Calculated properties

formula	symmetry	case	theory	remark	result
adsorbate-free W (110) facet	-	Cl atom (bonded to 3 W of the surface) of the adsorbed product of the step MoO2Cl2 → MoO2Cl* + Cl*, coverage 0.88 × 10¹⁴ cm⁻²	r²SCAN ΔSCF on r²SCAN+rVV10 geometries	not checked against measurements; the product may have lower forms	Cl 2p3/2 CLS vs. Mo-bonded Cl in gas-phase MoO2Cl2 (WF of the adsorbate-free surface added) -2.10 eV; initial-state contribution to the chlorine 2p3/2 chemical shift from chlorine bonded to molybdenum in MoO2Cl2 vapour, corrected by adding the adsorbate-free substrate's work function 0.80 eV; Cl 2p3/2 core-level shift minus its initial-state part, both relative to Cl bonded to Mo in gas-phase MoO2Cl2 and with the adsorbate-free surface work function added -2.90 eV
the reaction Al(C2H5)* + H* → Al* + C2H6* on Al/Ni-terminated NiAl(110)	-	-	harmonic transition-state theory on r²SCAN+rVV10//rev-vdW-DF2	the same calculation in rev-vdW-DF2 missed its lab check on barriers	log₁₀(k_1/s⁻¹), forward step, per site with θ = 1 for each adsorbed reactant, T = 200 °C -6.8; log₁₀(k_1/s⁻¹), forward step, per site with θ = 1 for each adsorbed reactant, T = 300 °C -3.3; log₁₀(k_1/s⁻¹), forward step, per site with θ = 1 for each adsorbed reactant, T = 400 °C -0.9; lg(k_rev/s⁻¹) at 300 °C, site-normalised, unit coverages 3.9
aqueous reaction H2O + Si(OH)3(OSi(OH)2(OSi(OH)3)) → Si(OH)4 + Si(OH)3(OSi(OH)3)	-	1 M undissociated species in pure water, implicit solvent only	ωB97M-V/C-PCM//B3LYP-D4	checked against only a few measurements	ΔG at 25 °C 9.0 kJ/mol
bare RuAl(110) with adsorbed AlMe2Cl	-	coverage 1.00 per nm², reacted: split into AlC2H6 (on Ru) and Cl (on Al and Ru), 1 Al-Cl bond opened	r²SCAN+rVV10	this method missed its lab check; counts from the monomer, though the vapour can be largely dimers; other products may be lower	ΔE_ads, reactive, from the gas phase (exothermic < 0) -2.48 eV
Si2N2O	Cmc21	F on O's site next to a vacancy of Si, charge -2, spin 1/2, about C1 symmetry, nucleus: Si with 3 N at 1.63 to 1.79 Å and 1 O at 1.66 Å, 4.46 Å from the atom with the most spin	HSE06	the isotropic part lacks core polarization	isotropic part of the ²⁹Si hyperfine tensor -7.91 MHz; axial spin-dipolar term b of the ²⁹Si A-tensor (A∥ = a_iso + 2b) -1.15 MHz
CF3COOH on dimer-reconstructed diamond(100) (2×1) with a single H on each dimer atom	-	0.99 intact molecules per nm²	r²SCAN+rVV10	-	net Bader charge of the adsorbate -0.03 e; adsorbate-induced shift of the vacuum level 0.17 eV
Pd atom inserted into amorphous Ti37Al27C36	-	initial guess: largest voids, structure relaxed, mean across sites	r2SCAN	a learned potential made the glass	magnetic moment of Pd at its equilibrium site 0.0 μB; nearest-neighbour distance from Pd at its equilibrium position 2.26 angstrom
single magnesium atom on the (100) face of copper	-	-	transition-state theory on RPBE with r²SCAN+rVV10's prefactor	the same calculation in r2SCAN+rVV10 missed its lab check on barriers	k_hop per path along the easiest direction (T = 25 °C) 2.6e+08 s⁻¹; k_hop per path along the easiest direction (T = 100 °C) 1.8e+09 s⁻¹; k_hop per path along the easiest direction (T = 250 °C) 1.7e+10 s⁻¹; k_hop per path along the easiest direction (T = 400 °C) 5.6e+10 s⁻¹
gaseous NbBr4	-	name: niobium tetrabromide	ωB97M-V//ωB97X-D3(BJ)	not checked against measurements; unsure, as CCSD(T) disagrees	first vertical ionization energy 7.86 eV
H3PO4-facilitated splitting of the B(OH)F-OSi(OH)3 cluster (borosilicate glass model) at its B-O linkage by a water molecule in aqueous medium	-	plus 3 explicit H2O, etchant conc. 1 M, proceeding associatively	r²SCAN-D4/SMD//B3LYP-D4	this method missed its lab check	Gibbs free energy of activation ΔG‡ at 25 °C for the greatest climb from the reactants or any previously reached minimum (whether or not on the path) 51.7 kJ/mol; log10 of the reaction rate per bond in 1/s from the Eyring equation at 25 °C with 1 M etchant 3.7
the gas-phase reaction NH3 + cyclo[OSiH2OSiH2OSiH2] → NH2SiH2OSiH2OSiH2OH	-	second reactant: a molecular model of a siloxane ring of three Si; surface modeled: silica	transition-state theory with Eckart tunneling on CCSD(T)//ωB97X-D3(BJ)	not checked against measurements	log10 k at 100 °C (high-pressure limit, k in cm³ molecule⁻¹ s⁻¹) -30.5; log10 k at 200 °C (high-pressure limit, k in cm³ molecule⁻¹ s⁻¹) -26.8; log10 k at 300 °C (high-pressure limit, k in cm³ molecule⁻¹ s⁻¹) -24.3; log10 k at 400 °C (high-pressure limit, k in cm³ molecule⁻¹ s⁻¹) -22.5
O interstitial in an Ru(0001)/amorphous Al2O3/Ru(0001) stack	-	interface 1, 3.5 Å on the electrode side, density per area 10.5×10¹³ cm⁻²	r2SCAN	one site in one model; only its sign was checked against measurements	ΔΦ_B,n (> 0 when the effective work function increases) -0.03 eV
coincidence interface of Cu(111) with O-terminated α-quartz SiO2(0001)	-	domain-matched at 4:1 surface unit cells, 0° twist, SiO2 carrying strains of 2.8% and 2.8%	r²SCAN+rVV10	not checked against measurements; an idealized interface; the bare oxygen-rich face may have a lower form; the clean interface may be only metastable	work of separation on the Cu side of the interface, with the Cu interfacial layer left behind 3.70 J m-2
free-standing (100) slab of polar orthorhombic (Pca21) ZrO2 with 6 cation layers	-	polar axis: c, supercell: 2x1, adsorbates: none	HSE06 on r²SCAN+rVV10 geometries	this method missed its lab check; the k-mesh can miss a band edge	depth of the bulk valence band maximum below the average of the two surface vacuum levels 8.52 eV
4H-SiC(0001), with one OH on each top Si atom	-	Cl atom (bonded to Al; accepting an H bond from O; one of 3 alike) of intact adsorbed AlCl3, coverage 1.02 per nm²	r²SCAN+rVV10	an idealized termination	length of the Cl–Al bond 2.23 angstrom; hydrogen-bond distance to the H of the donor O–H group 2.01 angstrom; vertical position with respect to the top non-H surface atom prior to adsorption 2.3 angstrom
α-quartz SiO2(10-10) with 7.6 vicinal silanols per nm²	-	etch step (*O)3SiF + HF(g) + H2O(g) → (*O)2SiF2 + *OH + H2O(g) (HF breaking the Si-O back bond, with H2O as the proton's relay), 1.31 nm^2 surface supercell	transition-state theory on HSE06-D3(BJ)//r²SCAN+rVV10	r2SCAN+rVV10 missed its lab check on barriers; a higher saddle may lie on the way; a lower path may exist; the reference surface relaxed to a lower form	log10 of the surface reaction rate constant in s⁻¹ at 25 °C, from the adsorbed state -19.9; log10 of the surface reaction rate constant in s⁻¹ at 250 °C, from the adsorbed state -6.5; log10 of the surface reaction rate constant in s⁻¹ at 600 °C, from the adsorbed state 0.5
clean TiSi2(001) with the C54 structure	-	reaction HfCp(NMe2)3 → Hf(C5H5)(NMe2)2* + NMe2* (HfCp(NMe2)3 = (cyclopentadienyl)tris(dimethylamido)hafnium), 10 Pa gas pressure, 1.57 nm² cell	transition-state theory on optB88-vdW//r²SCAN+rVV10	r2SCAN+rVV10 missed its lab check on sticking probabilities; a higher saddle may lie on the way; other bonds change too; the slab has a lower form	log10 of the reverse rate constant in s⁻¹ at 250 °C 9.7
reaction of [Ga(NO3)(H2O)5]²⁺ with NO3⁻ in water to give [Ga(NO3)2(H2O)4]⁺ and H2O	-	ligand, in any protonation state: nitrate	ωB97M-V/SMD//B3LYP-D4 with 12 explicit outer waters	this method missed its lab check; the method's mean absolute error on like measurements is 1.8 log units	lg K for complex formation at 25 °C 0.4; standard molar Gibbs energy of reaction at 25 °C -2.3 kJ/mol
electron-impact dissociative attachment of WO2S gas forming WOS and O⁻	-	-	B2GP-PLYP-D3(BJ)//ωB97X-D3(BJ)	not checked against measurements; a ground state's spin is unsure	0 K thermochemical threshold energy 5.22 eV
elemental silicon	-	Ar in an interstitial position, neutral charge state	HSE06	-	direction-independent on-site spring constant k of argon 10.7 eV/Å²
benzene adsorbed on hydroxylated anatase TiO2(001), with 4.7 terminal OH per nm²	-	0.78 intact molecules per nm²	RPBE-D3//r²SCAN+rVV10	not checked against measurements; the real surface's reconstruction is left out	E_slab+ads − E_slab − E_ads,free -0.60 eV
Ca2HfO4 in the Ruddlesden-Popper structure	-	(001) film at -2% biaxial strain, space group Pbca, the ideal Ruddlesden-Popper cell's axes a ≤ b, single domain at 0 K and fixed strain	PBEsol	not checked against measurements	isotropic average of the static dielectric tensor 18.9; static out-of-plane permittivity 15.6; static relative permittivity along the a axis 20.6; zero-frequency dielectric constant for E ∥ b 20.6; static ε_r along c 15.6
amorphous InGaZnO4 generated with a cooling rate of 270 K/ps	-	O atom (bonded to 1 In and 3 Zn at 1.89 to 2.23 Å), melt-quench model no. 1, without defects	HSE06 on r²SCAN geometries	such values missed their lab check; a learned potential made the glass	¹⁷O quadrupolar coupling constant C_Q 2.18 MHz
gaseous Mo(EtCp)(CO)	-	name: carbonyl(ethylcyclopentadienyl)molybdenum	ωB97M-V without VV10//ωB97X-D3(BJ)	-	dipole moment μ 3.47 D
5-layer stack of BN in Ab Bc Ca Bc Cb stacking	-	stacking notation starts at the bottom, capitals mark anions	r²SCAN+rVV10	not checked against measurements	avg. ESP at layer 2 atoms minus avg. ESP at layer 1 atoms (bottom-up numbering) 143.2 mV; charge transfer (CT) in electrons from lower layer 1 to upper layer 2 -3.27 ×10¹² cm⁻²; avg. ESP at layer 3 atoms minus avg. ESP at layer 2 atoms (bottom-up numbering) 121.8 mV; charge transfer (CT) in electrons from lower layer 2 to upper layer 3 -3.24 ×10¹² cm⁻²; avg. ESP at layer 4 atoms minus avg. ESP at layer 3 atoms (bottom-up numbering) -118.9 mV; charge transfer (CT) in electrons from lower layer 3 to upper layer 4 3.25 ×10¹² cm⁻²
chlorine–molybdenum neutral-atom pair in isolation	-	lowest state found, head-on (180° c.m. scattering), c.m. energies	scalar-relativistic CCSD(T)	not checked against measurements	internuclear separation at closest approach for E = 1000 eV 0.548 angstrom; internuclear separation at closest approach for E = 3000 eV 0.3746 angstrom
gas-phase dissociative electron attachment e⁻ + Ru(iPrCp)2 → Ru(iPrCp) + iPrCp⁻	-	-	PBE0-D3(BJ)//ωB97X-D3(BJ)	not checked against measurements	0 K thermochemical threshold energy 4.26 eV
an interstitial O2 molecule in amorphous In-Ga-Zn oxide (In:Ga:Zn = 5:1:3)	-	at a site beside a void where it rests at charge 0 as a triplet O2 molecule, with O bonded to no metal, and O bonded to no metal, Fermi level at the conduction band minimum, against O2 gas	HSE06 (relaxed in HSE06)	a learned potential made the glass; not checked against measurements, and a related check on crystals missed; without dispersion; one site in one model; includes a lasting rearrangement of the glass	E_form, charge state -2 0.45 eV
the transition state of the gas-phase protolysis RhCl(PF3)2 + HCOOH → Rh(HCOO)(PF3)2 + HCl	-	singlet path	ωB97X-D3(BJ)	-	imaginary frequency magnitude 241 1/cm; net Hirshfeld charge on the first reactant moiety 0.15 e
baddeleyite-type hafnium(IV) oxide	-	defect pair of N incorporated on the O sublattice and Y incorporated on the Hf sublattice, charge +4, at a 3-fold site of O, C1 symmetry, local vibrational mode: the highest of 3, mainly a stretch of O-N	r2SCAN	its lab check passed, but had no case like this	harmonic vibrational wavenumber 1339 1/cm; localised-mode wavenumber in the harmonic approximation for ¹⁵N rather than ¹⁴N on the defect's N site 1314 1/cm; harmonic vibrational frequency with ¹⁸O substituted for ¹⁶O at an O site 1.25 Å from the defect N atom 1308 1/cm
beta-trisilicon tetranitride	-	defect pair of Al incorporated on the Si sublattice and C incorporated on the N sublattice, charge +1, spin 1/2, on the N site with 3 Si at a mean 1.73 Å, about C1 symmetry, nucleus: C with 1 N at 1.54 Å, 2 Si at 1.93 Å and 1 Al at 2.26 Å, part of the defect and with the most spin	HSE06	-	isotropic ¹³C hyperfine coupling constant 68.3 MHz; anisotropic ¹³C HFC A_aniso (A∥ = A_iso + 2A_aniso) 59.7 MHz; N↑ − N↓ in the atom's Voronoi cell 0.601 electrons; s-projected spin magnetization within the atom's PAW sphere 0.021 electrons; p-orbital spin population in the atom's PAW sphere 0.327 electrons
adsorbate-free α-Al2O3(0001)	-	ordered monolayer of the alcohol C4H10O (R-OH → RO* + H*, R = butyl, H* on a surface anion), grafting density 5.11 molecules/nm², 1 per simulation cell	rev-vdW-DF2	this kind of calculation missed its lab check; such changes were mostly too negative	work function shift ΔΦ on coating (vacuum-level step, excluding band bending) 1.31 eV